{"compound": "B2 TiRu", "space_group": "Pm-3m, #221", "system": "zirconium replacing titanium, substitution level 1/16", "method": "r2SCAN", "remark": "doubtful", "substitutional energy [eV]": 0.6}